YIn4Br7 (C2/m) by r²SCAN + spin-orbit coupling -> spin splitting ΔE<sub>VB</sub> 0.00 meV, valence-band spin-splitting coefficient α 0.00 eV Å, CB spin splitting 0.00 meV, CB spin-splitting coefficient α 0.00 eV Å
C17H13N3OS (P21/m) by r²SCAN + spin-orbit coupling -> spin splitting ΔE<sub>VB</sub> 0.00 meV, valence-band spin-splitting coefficient α 0.00 eV Å, CB spin splitting 0.00 meV, CB spin-splitting coefficient α 0.00 eV Å